Simulation summary

Formula	Space group	System	Method	Remark	Binding energy Eb between the vacancy and the He interstitial (zero-point vibrations omitted, positive if binding is favourable) [eV]	Energy released when the vacancy captures an interstitial He atom (positive if exothermic, with r²SCAN zero-point correction) [eV]
CuAl2	I4/mcm	He trapped at a vacancy of Cu, He next to 10 Al and 3 Cu, one Al atom moved from its own site to a site of Cu	RPBE on rescaled r2SCAN geometries	not checked against measurements	0.56	0.57